P-31c Ti3O(10-10)/Pna21 ZnSiN2(100) by r2SCAN+rVV10 (remark: this method failed a lab check: work of separation) → work of separation per unit area 3.14 J/m^2
F-43m ZnS(110)/Fm-3m NaI(110), coincidence cell 3 by r2SCAN+rVV10 → work of separation per unit area 0.274 J/m^2, minimum distance across the interface d_min 2.72 Å, potential step due to the interface dipole 0.545 eV
Fd-3m MgCu2(100)/Ibam Ba2ZnSb2(010) by r2SCAN+rVV10 (remark: this method failed a lab check: work of separation) → work of separation per unit area 1.56 J/m^2
Im-3m Ta(111)/R3m Sb2TeSe2(0001) by r2SCAN+rVV10 (remark: this method failed a lab check: work of separation) → work of separation per unit area 2.67 J/m^2
P63/mmc K3Sb(0001)/Pn-3m Cu2O(111) by r2SCAN+rVV10 → work of separation per unit area 1.17 J/m^2, minimum distance across the interface d_min 2.49 Å, potential step due to the interface dipole -3.03 eV
Mo(110)/N-terminated MoN(11−20) stack by r2SCAN+rVV10 → interface separation energy 3.59 J/m^2, W_adh (upper limit 2 × metal surface energy) 3.59 J/m^2, equilibrium wetting angle θ_eq 86.3 deg, interfacial separation 1.15 Å
R-3m Sb2Te2Se(0001)/P63/mmc MoSe2(0001) by r2SCAN+rVV10 → work of separation per unit area 0.271 J/m^2, minimum distance across the interface d_min 3.64 Å, potential step due to the interface dipole -0.0113 eV
Cmcm Gd3NbO7(100) on F-43m ScNiSb(110) by r2SCAN+rVV10 → work of separation per unit area 1.54 J/m^2, minimum distance across the interface d_min 1.98 Å
C2/m NbAs2(001)/P63/mmc MoS2(0001) by r2SCAN+rVV10 (remark: this method failed a lab check: work of separation) → work of separation per unit area 1.06 J/m^2
C2/m TaSb2(10-1)/Fd-3m LaRh2(111) by r2SCAN+rVV10 → work of separation per unit area 2.22 J/m^2, minimum distance across the interface d_min 2.52 Å, ΔΦ (TaSb2 relative to LaRh2) 1.67 eV
Fm-3m Al(111)/R-3m PtCoO2(0001) by r2SCAN+rVV10 → work of separation per unit area 7.05 J/m^2, minimum distance across the interface d_min 2.50 Å, ΔΦ (Al relative to PtCoO2) -1.17 eV
Pm-3m NbRh3(111)/P63/mmc Tb(0001) by r2SCAN+rVV10 → work of separation per unit area 4.06 J/m^2, minimum distance across the interface d_min 2.59 Å, ΔΦ (NbRh3 relative to Tb) 1.60 eV
P63/mmc Co(10-10)/Cmcm BaCu4S3(010) by r2SCAN+rVV10 (remark: this method failed a lab check: work of separation) → work of separation per unit area 1.66 J/m^2
Fm-3m HoAs(100)/R-3m CaCN2(01-12) by r2SCAN+rVV10 (remark: this method failed a lab check: work of separation) → work of separation per unit area 0.671 J/m^2
Fd-3m La2Hf2O7(110)/R-3m Sb2Te2Se(0001) by r2SCAN+rVV10 → work of separation per unit area 0.273 J/m^2, minimum distance across the interface d_min 3.24 Å, potential step due to the interface dipole 0.0804 eV
Pnma BaCl2(100)/Fm-3m PbS(100) by r2SCAN+rVV10 → work of separation per unit area 0.304 J/m^2, minimum distance across the interface d_min 3.05 Å, potential step due to the interface dipole 0.131 eV
Fm-3m KCl(100)/Fd-3m ZnAl2S4(100) by r2SCAN+rVV10 → work of separation per unit area 0.186 J/m^2, minimum distance across the interface d_min 2.32 Å, potential step due to the interface dipole -1.37 eV
R-3m Ba2PCl(0001) on P-3m1 BaMg2Sb2(0001), fit 2 by r2SCAN+rVV10 → work of separation per unit area 0.512 J/m^2, minimum distance across the interface d_min 2.37 Å, potential step due to the interface dipole -0.0260 eV
I41/amd ZrSiO4(100)/F-43m CdSe(110) by r2SCAN+rVV10 → work of separation per unit area 0.836 J/m^2, minimum distance across the interface d_min 2.24 Å, potential step due to the interface dipole 0.0232 eV
Fm-3m Pt(111) on P-3m1 PtSe2(0001) by r2SCAN+rVV10 → work of separation per unit area 1.61 J/m^2, minimum distance across the interface d_min 2.37 Å, ΔΦ (Pt relative to PtSe2) 0.865 eV
P61 In2Se3(10-10)/Pnma Sr3SiO(100) by r2SCAN+rVV10 → work of separation per unit area 1.67 J/m^2, minimum distance across the interface d_min 2.45 Å, potential step due to the interface dipole 2.45 eV
I4/mmm Sr2TiO4(001) on F-43m AlP(100) by r2SCAN+rVV10 → work of separation per unit area 1.70 J/m^2, minimum distance across the interface d_min 1.77 Å, potential step due to the interface dipole -3.62 eV
I41/amd TiO2(112)/P-3m1 SrMg2As2(0001) by r2SCAN+rVV10 → work of separation per unit area 0.826 J/m^2, minimum distance across the interface d_min 1.97 Å, potential step due to the interface dipole 1.08 eV
Fm-3m Pd(100) on Cmcm ZrSi(010), fit 2 by r2SCAN+rVV10 → work of separation per unit area 5.38 J/m^2, minimum distance across the interface d_min 2.46 Å, ΔΦ (Pd relative to ZrSi) 0.698 eV
P63/mmc CrSb(0001)/R3m InSe(0001) by r2SCAN+rVV10 (remark: this method failed a lab check: work of separation) → work of separation per unit area 1.66 J/m^2
Au(111)/Sc2O3(110) stack by r2SCAN+rVV10 (remark: this method failed a lab check: a work of adhesion's change between two substrates) → interface separation energy 0.910 J/m^2, W_adh (upper limit 2 × metal surface energy) 0.914 J/m^2, equilibrium wetting angle θ_eq 105 deg
P21/m Nb2Se3(10-1)/R-3c Al2O3(01-12) by r2SCAN+rVV10 (remark: this method failed a lab check: work of separation) → work of separation per unit area 0.462 J/m^2
P63/mmc V2AlC(0001)/P63mc MoN(11-20) by r2SCAN+rVV10 → work of separation per unit area 5.18 J/m^2, minimum distance across the interface d_min 2.15 Å, ΔΦ (V2AlC relative to MoN) 0.845 eV
R32 Ni3S2(10-11)/Fd-3m LaMg2(100) by r2SCAN+rVV10 → work of separation per unit area 2.82 J/m^2, minimum distance across the interface d_min 2.40 Å, ΔΦ (Ni3S2 relative to LaMg2) 1.78 eV
I4/mcm W5Si3(100)/I4/mcm CuAl2(101) by r2SCAN+rVV10 → work of separation per unit area 3.18 J/m^2, minimum distance across the interface d_min 2.22 Å, ΔΦ (W5Si3 relative to CuAl2) -0.282 eV
P21/c La2SiO5(10-1)/I4/mmm Cs2HgO2(110) by r2SCAN+rVV10 → work of separation per unit area 0.680 J/m^2, minimum distance across the interface d_min 2.31 Å, potential step due to the interface dipole 1.58 eV
P63/mmc Ti3AlC2(0001)/P6/mmm LaZn5(10-10), coincidence cell 2 by r2SCAN+rVV10 → work of separation per unit area 3.32 J/m^2, minimum distance across the interface d_min 2.58 Å, ΔΦ (Ti3AlC2 relative to LaZn5) 0.542 eV